Simulation summary

Within HSE06 with spin-orbit coupling, Ca2 Cl5 Ge2 I1 in P3m1 is found to have an overall share of the conduction edge's spins on one axis in HSE06 of 50 %, a valley splitting of the valence edge in HSE06 of 0.000 meV and an excess of the least direct gap over the band gap with spin-orbit coupling in HSE06 of 0.00 eV.